Within r2SCAN+rVV10, Pt8Li (space group I4/mmm) is found to have a formation energy per atom of -0.2 eV per atom.